{"compound": "Pd5Te", "space_group": "C2/m", "system": "(010) surface, 11.9 Å film", "method": "r2SCAN", "γ_surf [J m⁻²]": 1.47}
{"compound": "CrB-type YSi(001)", "system": "11.4 Å thick film", "method": "LDA", "remark": "doubtful: it includes the strain energy of another functional's geometry", "γ_surf [J m⁻²]": 1.53}
{"compound": "LiO(11-20)", "space_group": "P-6m2", "system": "7.8 Å thick film", "method": "r2SCAN", "γ_surf [J m⁻²]": 1.07}
{"compound": "Ru(0001)", "space_group": "R-3m", "system": "4.3 Å thick film", "method": "HISS", "remark": "doubtful: it includes the strain energy of another functional's geometry", "γ_surf [J m⁻²]": 2.91}